Calculated properties

| Formula | Case | Method | Remark | Minimum non-bonding separation of adsorbate O from surface Ir [Å] |
|---|---|---|---|---|
| Cr(CO)$_{6}$ adsorbed on the clean Ir(111) surface | 0.98 intact molecules per nm² | r²SCAN+rVV10 | at best metastable, as a reacted form is lower in r2SCAN+rVV10 | 3.10 |